Compound, Space group, System, Theory, Remark, Result
monoclinic nickel diphosphide, C2/c, "(001) surface plane, 12.1 Å thick", r²SCAN, -, surface energy 1.84 J/m²
CdMgO6Zn4, Cm, -, PBE, -, lattice constant a 12.21 Å; lattice constant b 3.335 Å; lattice constant c 7.907 Å
c-boron phosphide, -, "(110) surface plane, 11.3 Å thick", PBE, -, ionization potential 5.55 eV
GeIrNb, Pnma, "(001) surface plane, 11.2 Å thick", PBE, -, surface energy 2.29 J/m²
AlAs3GaIn, P3m1, "(11-20) surface plane, 6.2 Å thick", HSE06@PBE, -, calculated band gap 1.03 eV
CaCd3, -, "film, in (111) orientation,, t ≈ 13 Å, outermost Ca atoms replaced with Bi", r2SCAN+D4, doubtful, density of states within about 0.2 eV of the Fermi level 0.507 states/eV per atom
beta-tin nitride, -, "(0001) surface plane, 5.2 Å thick", PBE, -, mean distance to the nearest neighbour 2.029 Å; distance between the film's outermost nuclei 4.710 Å; shortest distance between two atoms 1.963 Å
CGe4Si3, P3m1, "(11-20) surface plane, 5.6 Å thick", PET-OMat-S (machine-learned potential), -, surface energy 0.53 J/m²
AsBaNi2P, I4mm, -, PBEsol, -, volume 18.7 Å³ per atom
Na3Pb2, C2/m, -, LDA, -, lowest optical phonon at the zone centre (negative if imaginary) 41.96 cm⁻¹
ordered GaP0.5As0.5, P3m1, "(11-20) surface plane, 3.9 Å thick", PBE, doubtful: it includes the strain energy of another functional's geometry, surface energy 0.47 J/m²
scheelite-type PbWO4, I41/a, "(001) surface, 6.0 Å film", PBEsol, -, electron affinity 3.48 eV